DFT results

Task: estimate the PBEsol ΔSCF on r²SCAN+rVV10 geometries result for a surface Al atom (bonded to 6 Al, and to C of the adsorbate; 0.3 Å above the adsorbate-free surface's top heavy atom) beside intact adsorbed acetylacetone (enol) on bare Al(111) slab (coverage 0.91 per nm²) (remark: its lab check passed, but had no case like this).
Answer: Al 2p3/2 core-level binding energy relative to EF (calibrated against one experimental peak) 72.65 eV and ΔEB(Al 2p3/2) relative to the substrate line 0.00 eV

Task: estimate the r²SCAN+rVV10 result for the reaction OH(surface) + HF(g) → F(surface) + H2O(g) on restructured amorphous Al2O3 bearing OH groups, of which 0.9 per nm² have been replaced with fluorine (1.11 nm² cell) (remark: not checked against measurements; one patch of a glass that a learned potential made).
Answer: average reaction energy from zero to this coverage -0.59 eV